Calculated properties

- O2 Te1 Y2 [I4/mmm, tetragonal], +1.6% uniaxial strain along [100], other dimensions held: GGA-PBEsol energy relative to the unstrained cell 2.727 meV/atom, uniaxial stress, positive in tension 3.020 GPa